crystal & symmetry & system & method & Seebeck coefficient at 600 K and a carrier concentration of 1e+18 cm⁻³ [uV/K] & Seebeck coefficient at 600 K and a carrier concentration of 1e+19 cm⁻³ [uV/K] & Seebeck coefficient at 600 K and a carrier concentration of 1e+20 cm⁻³ [uV/K] & Seebeck coefficient at 600 K and a carrier concentration of 1e+21 cm⁻³ [uV/K] \\
\hline
ZrGeTeSe3 & Cmc21 & electrons & HSE06 with spin–orbit coupling & -586 & -389 & -205 & -62 \\
Y$_4$Te$_3$S$_4$ & C2/m & hole-type charge carriers & r2SCAN with spin–orbit coupling & 694 & 496 & 299 & 109 \\